The band of the O-H stretch of OH bonded to Sn (3 modes per cell) at the reacting site before the step Sn-O-H* + HfCl4 → Sn-O-HfCl3* + HCl (earlier: SnCl4 binds at O-H and loses Cl as HCl, then H2O replaces the grafted group's Cl with OH, releasing HCl (three times)) on OH-terminated α-cristobalite SiO2(101) with 4.9 single Si-OH groups per nm² (in-plane cell area of 1.6 nm²) was studied in r2SCAN+rVV10 (remark: not checked against measurements), where its infrared intensity I⊥ (per cell, field perpendicular to the surface plane) equals 57 km/mol.